DFT results

We ran HSE06 on r2SCAN geometries on an In atom (bonded to 4 O; to 5 O without the defect; 2.82 Å from the defect) at an O vacancy holding two H (charge +2; as one H on metal and a hydroxyl; the missing O was bonded to 2 In, 1 Ga and 1 Zn; nearest metals In at 2.0 Å, Zn at 2.1 Å, Ga at 2.3 Å, In at 2.8 Å and Zn at 3.2 Å) in am-InGaZnO4 (remark: such values missed their lab check, which had only other elements; a learned potential made the glass; the sign means little, as η is near 1) and found that its quadrupole coupling constant C_Q of ¹¹⁵In is 271 MHz.